DFT results

At the HSE06 level, an Al-for-Ge substitution (site 1 of 3) in monoclinic CaGe3S4 (#6) (Al doping level: 8.33%) shows a theoretical widest gap near the Fermi level of 0.609 eV and a theoretical gap between filled and empty levels of 0.000 eV.
According to HISS, orthorhombic BaInAs (#62) has a density of states within about 0.4 eV of the Fermi level of 0.136 states/eV per atom.
According to PBEsol+D3(BJ), Ca substituting for Mg in chalcopyrite MgSiP2 (I-42d) (1 in 10) (remark: doubtful: it includes the strain energy of another functional's geometry) has a substitution energy of -0.4 eV.
At the HSE06 level, the (101) surface of WPt5Cu4 (P4/mmm) (10.9 Å film) shows a theoretical band gap of 0.0 eV.
According to SCAN+rVV10, Sc3Ag3Te4Se2 (C2/m) has an energy of mixing from ScAgTe2 and ScAgSe2 in the P-3m1 structure of 6.228 meV/atom.
At the optPBE-vdW level, a neutral Y vacancy in Y2ZrO5 (C2/c) (32-atom cell) shows a net spin moment of the cell of 3.001 μB and a largest spin moment on one atom of 0.708 μB.
According to r2SCAN+SOC, a Ga-for-B substitution in hexagonal LaNi4B (#191) (substitution level 1/6) has a density of states within about 0.4 eV of the Fermi level of 0.585 states/eV per atom.
At the LDA level, a neutral N interstitial in BaYCo4P4 (P4/mmm) (40-atom cell) shows a spin polarisation near the Fermi level of 5.02 %, a net spin moment of the cell of 5.143 μB and a largest spin moment on one atom of 0.336 μB.
According to HSE12s, orthorhombic ZrSnS4 (#31) has a theoretical smallest direct gap of 1.463 eV.
According to r2SCAN, Zn substituting for Li in Li2LaAlO4 (I-42m) (1 in 8) has a substitution energy of 4.2 eV.
According to r2SCAN, the (10-10) facet of trigonal Y3Pd2Zn (#164) (film 4.3 angstroms in thickness) has a surface energy of 1.2 J/m².
At the optPBE-vdW level, Ag substituting for Rh in Ir4Rh (C2/m) (1 in 6) (remark: doubtful: it includes the strain energy of another functional's geometry) shows a substitution energy of 1.5 eV.